Simulation summary

crystal  symmetry  system  theory  remark  result
indium monophosphide  -  P<sub>In</sub>-Cd<sub>In</sub> associate, charge +1, Cs symmetry, local vibrational mode: the 7th highest of 9 found about its light atoms, in a phonon gap  r2SCAN meta-GGA  further local modes may be missing  fractional contribution of the defect's phosphorus atom to the kinetic energy of the mode 0.22; weight in the mode's kinetic energy distribution (KED) of a single P at 2.27 Å from the defect P, highest of 3 such atoms 0.15; proportion of the mode's vibrational kinetic energy localised on one P neighbour 2.27 Å from the P of the defect (2nd highest of 3 such neighbours) 0.11; E<sub>kin</sub>(atom)/E<sub>kin</sub>(mode) for one P at 2.23 Å from the defect P 0.10; fraction of the mode's kinetic energy on one P atom 2.27 Å from the defect P (3rd largest among 3 such atoms) 0.08; angular deviation from ⟨100⟩ of the motion of the phosphorus atom in the defect 9 deg
wurtzite GaN  P63mc  Be on Ga's site next to F on N's site, charge +1, Cs symmetry, local vibrational mode: the 2nd highest of 5  r2SCAN meta-GGA  may lie within the host's longitudinal optical band  fractional contribution of the defect's beryllium atom to the kinetic energy of the mode 0.47; mode kinetic energy fraction on N at 1.71 Å from the defect's Be 0.13; fraction of the mode's kinetic energy on an N atom 1.70 Å from the defect's Be (larger fraction of 2 such atoms) 0.09; KE(N)/KE(mode) for N at 1.70 Å from defect Be (lower ratio of 2 such atoms) 0.07; polar angle θ of the displacement relative to c (defect Be) 21 deg